First-principles data

Formula, Theory, Remark, Lowest activation energy for migration along the boundary minus that in the bulk [eV], "Migration barrier in the easiest direction minus the bulk's, plus the segregation energy [eV]"
diffusion of the pair of substitutional Si and a vacancy on Ta sites along the (10-12) twin boundary in WC-type TaN, RPBE, not checked against measurements; not relaxed in its magnetic state, -0.13, -1.43